Computed values

PBEsol run on otherwise H-covered Si(110), band of the rock of SiH2 bonded to Cl and Si (mixed with the motion of the slab's own bonds; Si-Cl stretch of Cl bonded to Si; one mode per cell) at the reacting site after the step SiH2Cl2(g) → SiH2Cl* + Cl* (at two bonded surface atoms (bare Si and bare Si)), 1.3 nm² cell (remark: the product may have lower forms) finished: band position (harmonic approximation) = 472 cm^-1
PBEsol run on dried amorphous SiO2 surface exposing strained silicon atoms and bearing 1.4 free OH groups per square nanometer, band of the bend of OH bonded to Si (mixed with the Si-O stretch of OH bonded to Si; one mode per cell) at the reacting site before the step O-H* + SiMe3(NMe2) → O-SiMe3* + HNMe2, slab model with a cell area of 1.5 nm² (remark: such values missed their lab check in r2SCAN+rVV10; one small patch, and a learned potential made the glass) finished: band position (harmonic approximation) = 832 cm^-1